Simulation summary

## WIrO<sub>4</sub> (Cmmm), (010) surface plane, 10.1 Å thick
GGA-PBE results
surface energy: 0.85 J/m2

## orthorhombic LaScO3 (Pnma), Ti substituting for Sc, 12.5% Ti
GGA-PBEsol results
lattice constant a: 5.743 Å
lattice constant b: 8.004 Å
lattice constant c: 5.635 Å
mean distance from the doped site to its 6 nearest neighbours: 2.037 Å
change in volume per atom: -0.871 %